Simulation summary

| Crystal | System | Method | Remark | Result |
|---|---|---|---|---|
| (-111) face of bare monoclinic HfO2 | ordered monolayer of the thiol C12H10S (R-SH → RS* + H*, R = biphenyl-4-yl, H* on a surface anion), 2.29 molecules per nm², 1 per cell | rev-vdW-DF2 | this kind of calculation missed its lab check; such tilts were far too large | tilt of the tails from the surface normal 57 degrees |
| shorted metal-ferroelectric-metal structure of Pca2_1 HfO2(001) with Ag(111) as top and bottom electrodes | 8 cation planes thick, fcc Ag strained to fit the film, abrupt single-domain model, polarization counted from cubic fluorite | r²SCAN+rVV10 | this method missed its lab check; includes any change in the interface's bonding | change in the electron barrier on polarization switching (pointing away from the electrode minus toward it) 0.35 eV; change in the electron barrier on polarization switching (pointing away from the electrode minus toward it, scaled to a thick film) 0.36 eV; effective screening length 0.029 Å |
| gaseous TaF4(SMe) | name: tetrafluoro(methanethiolato)tantalum | B2GP-PLYP-D3(BJ)//ωB97X-D3(BJ) | not checked against measurements | vertical ionization energy 10.23 eV; adiabatic ionization energy 9.29 eV; vertical electron affinity 0.79 eV; adiabatic electron affinity 1.30 eV; anion vertical detachment energy 1.82 eV |
| Σ43 (556)[1-10] symmetric tilt grain boundary in bcc Ta | - | LAK + Landauer transport | the same calculation in r2SCAN missed its lab check; a lower structure may exist; may depend on the cell's size | specific resistance 1.37 fΩ m²; mean electron reflection probability 69.1 %; Landauer conductance per area 0.5048 ×10¹⁵ S/m² |